Simulation summary

Compound  System  Method  Remark  Energy of the crystal that it was cut from relative to the bulk monoclinic (P21/c) phase [meV per cation]
free-standing (111) slab of polar orthorhombic (Pca21) ZrO₂ with 3 cation layers  polar axis [001], H₂O-covered surfaces (4 H₂O/46 Å² each)  PBEsol on r²SCAN+rVV10 geometries  not checked against measurements  52.3
free-standing (001) slab of polar orthorhombic (Pca21) Hf₀.₅Zr₀.₅O₂ with 6 cation layers  polar c axis, alternating Hf and Zr planes, 2 HCl adsorbed on each surface per 26 Å² cell, surfaces labeled by the as-cut polarization  HSE06 on r²SCAN+rVV10 geometries  not checked against measurements  67.1
free-standing (112) slab of tetragonal (P42/nmc) HfO₂ with 7 cation layers  hkl relative to a 3.6 Å × 3.6 Å × 5.2 Å cell, unpassivated  r²SCAN+rVV10  not checked against measurements  127.8